Simulation summary

Formula  Space group  Case  Theory  Remark  ΔE_sub [eV]
CaIrO3  P6322  Pt substituting for Ir, 1 in 6  hybrid DFT (HSE06)  doubtful: it includes the strain energy of another functional's geometry  0.08
PtBa6S5  C2/m, #12  phosphorus dopant on a sulfur site (site 3 of 3), 1/15 substitution  PET-OMat-S+D3(BJ) (machine-learned potential)  -  2.94